Computed values

When TaAg₃SSe₃ [#160] is calculated with rev-vdW-DF2, the calculated direct band gap is 2.115 eV.
We ran r²SCAN on PbB₂GeO₆ [#148] (same cell size and shape as CaB₂GeO₆) and found that its lowest optical-branch frequency at the BZ center (negative for an imaginary mode) is 113.8 cm-1.
We ran PET-OMat-S+D3(BJ) (machine-learned potential) on Be₂Cd₂S₃Se [#160] and found that its elastic constant C44 is 18.09 GPa, its Poisson's ratio (Hill) is 0.336, its longitudinal sound velocity v_l (polycrystalline) is 4.806 km s⁻¹, its aggregate shear-wave velocity V_S is 2.389 km s⁻¹ and its θ_D from the mean sound velocity is 294.4 K.
When Ga₂In₃P₄Sb [#8] (+1.5% [100]/[010] shear strain) is calculated with r2SCANh, the calculated bandgap is 1.33 eV.
When LuMoO4I [C2/m] is calculated with r²SCAN, the calculated bandgap is 0.90 eV.
When RuV₂Ti [#216] (6 GPa) is calculated with HISS, the calculated bandgap is 0.00 eV.
We ran r²SCAN on SiGeO₄ [#1] (+1% biaxial strain parallel to (100), zero out-of-plane strain) and found that its static dielectric constant is 5.1.
We ran PET-OMat-S (machine-learned potential) on CaCd3ZnTe5 [R3m] and found that its elastic constant C11 is 46.59 GPa, its elastic constant C12 is 25.69 GPa, its elastic constant C13 is 22.41 GPa, its elastic constant C33 is 62.31 GPa and its elastic constant C44 is -4.90 GPa.